DFT results

With DFT-PBEsol, we obtain for triclinic K₆B₂AsP₃ (P1) a lowest zone-centre optic mode frequency (negative when imaginary) of 64.29 cm-1, a mean electronic dielectric constant ε∞ of 4.569 and a polarization-averaged long-wavelength refractive index of 2.138.
With LC-ωPBE, we obtain for BiNbO4 (C2/c) a lowest zone-centre optic mode frequency (negative when imaginary) of 36.87 cm-1.
With r2SCAN+D3(BJ), we obtain for hexagonal SnSTe (P6₃mc) a lowest zone-centre optic mode frequency (negative when imaginary) of 24.86 cm-1.
Calculations on hexagonal In₂Al₃ZnCa₃ (P-62m) with SevenNet-0 (machine-learned potential) yield a lowest zone-centre optic mode frequency (negative when imaginary) of 71.41 cm-1.
Calculations on orthorhombic InGaSb₂Te₆ (Imm2) with SevenNet-l3i5 (machine-learned potential) yield a lowest zone-centre optic mode frequency (negative when imaginary) of -64.10 cm-1.
Calculations on trigonal ScYCs₂S₄ (P-3m1) with DFT-PBEsol yield a lowest zone-centre optic mode frequency (negative when imaginary) of 49.75 cm-1, a Tr(κL)/3 at 300 K of 3.340 W/m-K, a lattice contribution to the thermal conductivity normal to the c axis at 300 K of 3.850 W/m-K, a c-axis κ_lat at 300 K of 2.320 W/m-K and a direction-averaged lattice contribution to the thermal conductivity at 300 K with every element isotopically pure of 3.347 W/m-K.
With DFT (r2SCAN), we obtain for tetragonal SnTaBa₂O₆ (P4/mmm) (-1.5% [110] uniaxial strain) a lowest zone-centre optic mode frequency (negative when imaginary) of 75.48 cm-1.
With SevenNet-0 (machine-learned potential), we obtain for rhombohedral TaAlCa₂O₆ (R-3) a lowest zone-centre optic mode frequency (negative when imaginary) of 25.89 cm-1.
Calculations on cubic TiPbO₃ (Pm-3m) with DFT (r2SCAN) (remark: doubtful) yield a lowest zone-centre optic mode frequency (negative when imaginary) of -169.7 cm-1.
Calculations on zinc-blende ZnO ([110] axis strained by -2.4%, remaining dimensions unchanged) with Tersoff (force field) yield a lowest zone-centre optic mode frequency (negative when imaginary) of 663.5 cm-1.
With hybrid DFT (HSE06), we obtain for rhombohedral Sc₃N₂ (R-3m) a lowest zone-centre optic mode frequency (negative when imaginary) of 131.9 cm-1.
Calculations on α-WCl₆ (under 2 GPa) with rev-vdW-DF2 yield a lowest zone-centre optic mode frequency (negative when imaginary) of 96.25 cm-1.
Calculations on Sr2Mg3O5 (Immm) (+0.8% uniaxial strain along [001]) with HISS yield a lowest zone-centre optic mode frequency (negative when imaginary) of -90.65 cm-1.
Calculations on tetragonal PtMoZrHf (P4mm) with SevenNet-0 (machine-learned potential) yield a lowest zone-centre optic mode frequency (negative when imaginary) of 64.17 cm-1.
With DFT (r2SCAN), we obtain for monoclinic La₄N₂O₃ (C2/m) a lowest zone-centre optic mode frequency (negative when imaginary) of 66.89 cm-1, a Tr(κL)/3 at 300 K of 3.482 W/m-K and a direction-averaged lattice contribution to the thermal conductivity at 300 K with every element isotopically pure of 3.483 W/m-K.
Calculations on rhombohedral ordered Ge₀.₃Si₀.₇ (R3m) (+0.75% (0001) biaxial strain) with DFT (r2SCAN) yield a lowest zone-centre optic mode frequency (negative when imaginary) of 66.07 cm-1.
Calculations on SrCuAs (P63/mmc) with hybrid DFT (HSE06) yield a lowest zone-centre optic mode frequency (negative when imaginary) of 80.05 cm-1.
Calculations on tetragonal NbKO₃ (P4mm) (+1% [001] uniaxial strain) with SevenNet-l3i5 (machine-learned potential) yield a lowest zone-centre optic mode frequency (negative when imaginary) of -104.0 cm-1.
With DFT-PBEsol, we obtain for tetragonal Rh₂LaCa (P4/mmm) a lowest zone-centre optic mode frequency (negative when imaginary) of 80.74 cm-1, a phonon-limited basal-plane resistivity at 300 K of 19.44 μΩ·cm, a c-axis resistivity due to electron-phonon scattering at 300 K of 14.65 μΩ·cm, a total EPC strength λ of 0.336 and an electron MFP at 300 K of 8.664 nm.
Calculations on orthorhombic ordered CdS₀.₈Se₀.₂ (Imm2) with DFT-PBEsol yield a lowest zone-centre optic mode frequency (negative when imaginary) of 36.44 cm-1, a Tr(κL)/3 at 300 K of 8.870 W/m-K and a direction-averaged lattice contribution to the thermal conductivity at 300 K with every element isotopically pure of 9.104 W/m-K.
With SevenNet-0 (machine-learned potential), we obtain for MoNi3 (Pmmn) a lowest zone-centre optic mode frequency (negative when imaginary) of 115.2 cm-1.
With PET-OMat-S (machine-learned potential), we obtain for orthorhombic Ag₂Na₄PSb (Amm2) a lowest zone-centre optic mode frequency (negative when imaginary) of 54.78 cm-1.
With DFT-PBEsol, we obtain for rutile VO2 (P42/mnm) (at 5 GPa) a lowest zone-centre optic mode frequency (negative when imaginary) of -228.7 cm-1.
Calculations on tetragonal Al₃N₂As (I-4m2) with hybrid DFT (HSE06) yield a lowest zone-centre optic mode frequency (negative when imaginary) of 145.4 cm-1.
With DFT-PBEsol, we obtain for BeCd2O3 (Imm2) a lowest zone-centre optic mode frequency (negative when imaginary) of 64.50 cm-1.
Calculations on TaNbN (P4/nmm) with MACE-MPA-0 (machine-learned potential) yield a lowest zone-centre optic mode frequency (negative when imaginary) of 67.34 cm-1.
Calculations on OsOI2 (Immm) with HSE06+D3(BJ) yield a lowest zone-centre optic mode frequency (negative when imaginary) of 66.18 cm-1.
With PET-OMat-S (machine-learned potential), we obtain for rhombohedral AuGeP (R3m) a lowest zone-centre optic mode frequency (negative when imaginary) of -29.63 cm-1.
With rVV10, we obtain for rhombohedral Ga₂Te₃ (R-3m) a lowest zone-centre optic mode frequency (negative when imaginary) of -43.22 cm-1.
Calculations on trigonal WVSi₂C₄ (P3m1) with DFT (r2SCAN) yield a lowest zone-centre optic mode frequency (negative when imaginary) of 96.11 cm-1.
With PET-OMat-S (machine-learned potential), we obtain for trigonal NbHfZrN₃ (P3m1) (-0.75% (0001) biaxial strain) a lowest zone-centre optic mode frequency (negative when imaginary) of 112.9 cm-1.
With MACE-MPA-0+D3(BJ) (machine-learned potential), we obtain for rhombohedral Ga₃In₂P₃As₂ (R3m) ((11-20) in-plane biaxial strain of +1.5%, no out-of-plane cell relaxation) a lowest zone-centre optic mode frequency (negative when imaginary) of 38.65 cm-1.